Formula  Symmetry  Case  Functional  Bond length r(Al–O) in the defect centre [Å]
Si2N2O  Cmc21  Al on Si's site next to a vacancy of N, charge 0, C1 symmetry  HSE06 at r²SCAN's lattice  1.669